## plutonium trichloride [P63/m, #176]
PBEsol results
remark: doubtful
density of electronic states g(E) within roughly 0.2 eV on either side of the Fermi level: 2.174 states/eV per atom
degree of spin polarisation around E_F: 100 %

## Co-Ni compound Co4Ni [Immm, #71], +1.2% biaxial strain in the (100) plane
MS0 results
density of electronic states g(E) within roughly 0.2 eV on either side of the Fermi level: 0.633 states/eV per atom
degree of spin polarisation around E_F: -51.78 %
maximum local spin moment: 1.772 Bohr magnetons

## 1T-zirconium ditelluride, +3% uniaxial strain along [11-20]
rVV10 results
density of electronic states g(E) within roughly 0.2 eV on either side of the Fermi level: 0.299 states/eV per atom
mean Fermi speed: 3.915 10⁵ m/s
E_strained − E_unstrained: 5.039 meV/atom
axial stress under uniaxial loading (tensile positive): 1.738 GPa

## CaBiN (calcium bismuth nitride) [Pmmn, #59]
mTASK results
remark: doubtful
density of electronic states g(E) within roughly 0.2 eV on either side of the Fermi level: 0.101 states/eV per atom

## Zr2TaNbGe2 (zirconium tantalum niobium germanide) [Immm, #71]
optB88-vdW results
density of electronic states g(E) within roughly 0.2 eV on either side of the Fermi level: 0.495 states/eV per atom

## RuRh2Zn [P4/mmm]
r2SCAN results
density of electronic states g(E) within roughly 0.2 eV on either side of the Fermi level: 0.631 states/eV per atom
mean Fermi speed: 4.700 10⁵ m/s
Drude plasma energy ħω_p averaged over directions: 5.903 eV
bare in-plane plasma frequency ω_p,ab: 6.410 eV
free-carrier plasma energy in the c direction: 4.728 eV
directionally averaged resistivity–mean free path product: 8.424 10⁻¹⁶ Ω m²

## Ta-Nb-Mn-Fe compound Ta4Nb4MnFe [Cmmm, #65]
PBEsol results
density of electronic states g(E) within roughly 0.2 eV on either side of the Fermi level: 0.776 states/eV per atom

## W-Co-Rh compound W2CoRh [Pmm2, #25]
PBEsol results
density of electronic states g(E) within roughly 0.2 eV on either side of the Fermi level: 0.791 states/eV per atom
mean Fermi speed: 4.415 10⁵ m/s
G_H: 143.0 GPa
Young's modulus E in the Hill approximation: 371.9 GPa
Drude plasma energy ħω_p averaged over directions: 6.017 eV
directionally averaged resistivity–mean free path product: 7.071 10⁻¹⁶ Ω m²

## Ti-W-Ru compound Ti4WRu [P4/mmm, #123]
HSE12s results
density of electronic states g(E) within roughly 0.2 eV on either side of the Fermi level: 1.208 states/eV per atom

## Co-Al compound CoAl7 [P2/m, #10]
WC results
density of electronic states g(E) within roughly 0.2 eV on either side of the Fermi level: 0.457 states/eV per atom

## Sc2SbSe [P4/mmm]
rev-vdW-DF2 results
density of electronic states g(E) within roughly 0.2 eV on either side of the Fermi level: 0.479 states/eV per atom
mean Fermi speed: 5.268 10⁵ m/s

## ZrMoC2 (zirconium molybdenum carbide) [R3m, #160]
HSE06 results
density of electronic states g(E) within roughly 0.2 eV on either side of the Fermi level: 0.494 states/eV per atom